Computed values

PBE0@PBE run on calcium carbide-II in C2/c, monoclinic, (010) slab, 8.2 Å thick finished: conduction band minimum below the vacuum level = 2.35 eV
DFT (PBE) run on rhombohedral SnSiGe2 in R3m, rhombohedral, (11-20) slab, H-capped slab of thickness 4.1 Å finished: conduction band minimum below the vacuum level = 3.10 eV
DFT (PBEsol) run on monoclinic HfZrO4 (HZO) in P21/m, monoclinic, (010) slab, 3.6 Å thick finished: conduction band minimum below the vacuum level = 2.61 eV
HSE06 hybrid DFT run on InBiSb2Te6, 2D form (remark: doubtful) finished: conduction band minimum below the vacuum level = 4.68 eV
r2SCAN meta-GGA run on SnO2 (tin dioxide), (100)-oriented slab, about 12 Å thick, with sulfur in place of the outermost oxygen finished: conduction band minimum below the vacuum level = 6.25 eV
DFT (PBEsol) run on InGaP2 in P3m1, (11-20) surface, 6.1 Å film finished: conduction band minimum below the vacuum level = 4.48 eV
revPBE run on monoclinic Ge2STe in Cm, monoclinic, (010) slab, 6.1 Å thick finished: conduction band minimum below the vacuum level = 3.91 eV
r2SCAN meta-GGA run on HfSeS, sheet finished: conduction band minimum below the vacuum level = 4.97 eV
DFT (PBEsol) run on orthorhombic InGaS2 in Pmn21, orthorhombic, (100) slab, 3.8 Å thick finished: conduction band minimum below the vacuum level = 4.56 eV
DFT (PBE) run on chalcopyrite-type zinc silicon phosphide, (110) slab, 5.7 Å thick finished: conduction band minimum below the vacuum level = 5.15 eV
HSE06@PBE run on In3Al2P3As2 in Cm, (010) surface, 6.1 Å film finished: conduction band minimum below the vacuum level = 4.53 eV
r2SCAN meta-GGA run on half-Heusler TiPtGe in F-43m, cubic, (110) slab, 10.5 Å thick finished: conduction band minimum below the vacuum level = 4.27 eV
DFT (PBE) run on rhombohedral CaHfO2F2 in R3m, rhombohedral, (11-20) slab, 3.7 Å thick finished: conduction band minimum below the vacuum level = 1.48 eV
vdW-DF2 run on orthorhombic Cu2SO4 (copper(I) sulfate) in Fddd, orthorhombic, 2D form, number of layers: 2 finished: conduction band minimum below the vacuum level = 4.25 eV
PBEsol+D3 run on ZnSnO3 in C2/m, (001) surface, 18.0 Å film finished: conduction band minimum below the vacuum level = 6.48 eV
DFT (PBE) run on Sc4SeS5, neutral S vacancy defect (site 3 of 5) in a sheet, 30-atom supercell (remark: doubtful) finished: conduction band minimum below the vacuum level = 5.00 eV